Simulation summary

[r2SCAN, static, by perturbation theory] SbB3O6 [C2]: zero-frequency second-order non-linear optical coefficient d of the powder = 1.16 pm/V, directional maximum of static d_SHG for like polarizations = 1.59 pm/V
[r2SCAN, static, by perturbation theory] CsLiZn2Br6 [P1]: zero-frequency second-order non-linear optical coefficient d of the powder = 1.78 pm/V, directional maximum of static d_SHG for like polarizations = 2.86 pm/V
[r2SCAN, static, by perturbation theory] Zn2Ga10SiAs2Te13 [P1]: zero-frequency second-order non-linear optical coefficient d of the powder = 54.54 pm/V, maximum static SHG coefficient for parallel polarizations = 88.19 pm/V